Computed values

formula & symmetry & case & theory & result \\
\hline
tungstenite (WS2) & P63/mmc & (Mo_W + C_S) complex, 2H polytype, at the measured lattice, charge 0, Cs symmetry, local vibrational mode: the 3rd highest of 5, mainly a stretch of Mo-C & HSE06 & harm. freq. 635 cm-1 \\
elementary step Al(CH3)3(ads) + ZrCl4(ads) → Al(CH3)3Cl(ads) + ZrCl3(ads) on Al-terminated D0_23 ZrAl3(110) & - & - & RPBE//rev-vdW-DF2 & activation energy relative to the separately adsorbed reactants 1.58 eV \\